Calculated properties

HgO in F-43m
functional: r2SCAN+rVV10
magnetic moment: 0.00 μB per atom

double perovskite Ca2ScNbO6
functional: r2SCAN
remark: without LO-TO splitting
top zone-centre optical mode: 793 cm-1

Pa3Tc2RuSn3 in P-62m, no. 189
functional: r2SCAN
v_F: 1.98 10⁵ m/s

Mg3ZnSb8 in C222, no. 21
functional: r2SCAN+rVV10
ρ: 5.16 g/cc
energy relative to competing phases: 43 meV per atom
cohesive energy (E_coh): 2.63 eV atom⁻¹